DFT results

When a Sb atom occupying a Pb lattice site in rock salt PbS is calculated with DFT-HSE06 (remark: a further charge may be stable; this method missed its lab check), the maximum stable charge state, q_max is 1 e and the lowest stable net charge is 0.00 e.
We ran DD-RSH-CAM on a Hf atom occupying a Zn lattice site in cubic ordered Mg₀.₂₅Zn₀.₇₅Se (space group P4̄3m) (chemically ordered alloy) and found that its maximum stable charge state, q_max is 2 e and its lowest stable net charge is 0.00 e.